Computed values

* unsaturated bond on a Ga atom bonded to three N atoms, close to the interface of SiO₂ on the polar faces of GaN, 0.7 Å into the GaN from interface 1, the Ga face, (0001), of GaN against SiO2, total charge +1, reaction: Ga-H + H on an anion → bare Ga + H2: HISS (remark: one path at one site in one model; an end point may not be fully relaxed; the end is hardly a minimum; not checked against measurements) product-state energy referenced to the neutral dangling bond alone, gaseous H₂ and a hole at the valence band edge of GaN -3.55 eV
* N dangling bond (backed by three Ga) near the interface of Si₃N₄ on the polar faces of GaN, 1.0 Å into the GaN from interface 2, the N face, (000-1), of GaN against Si3N4, total charge +1, reaction: N-H + H on an anion → bare N + H2: HISS (remark: one path at one site in one model; the bonds that change differ from those named; the end was held apart, and is no minimum; the H2 is bound to the site; a lower spin state wasn't relaxed; not checked against measurements) product-state energy referenced to the neutral dangling bond alone, gaseous H₂ and a hole at the valence band edge of GaN -0.78 eV
* three-Ga-backed N dangling-bond trap near the Al₂O₃-on-GaN(0001) interface, 1.1 Å into the GaN from interface 2, the N face, (000-1), of GaN against Al2O3, total charge +1, reaction: among the atoms of N-H + H on an anion, a step that breaks N-H and O-H and forms N-H, Al-O and O-H: HISS (remark: one path at one site in one model; not checked against measurements) product-state energy referenced to the neutral dangling bond alone, gaseous H₂ and a hole at the valence band edge of GaN -5.28 eV